Calculated properties

hcp Ir (space group P6$_3$/mmc, No. 194) by vdW-DF-C09 (remark: doubtful) -> ⟨v$_F$⟩ 5.340 10⁵ m/s
pyrite PdSe$_2$, Co$_\text{Pd}$ center, 1 of 8 replaced by GGA-PBEsol -> energy of substitution -0.19 eV